Cd5S2SeTe2 (Cm, monoclinic), neutral sulfur vacancy (VS) (site 1 of 2), 30-site supercell by DD-RSH-CAM → computed largest spacing between adjacent energy levels near the Fermi level 1.703 eV, computed E_LUMO − E_HOMO 1.703 eV